Formula & Symmetry & Case & Method & Surface energy per unit area [J m⁻²] \\
\hline
Al3BiAsSb & P3m1 & (11-20) facet, 6.4 Å film & PET-OMat-S (machine-learned potential) & 0.5 \\
ZrTiCu2 & P4/mmm & (110) facet, 4.4 Å film & EAM (force field) & 1.9 \\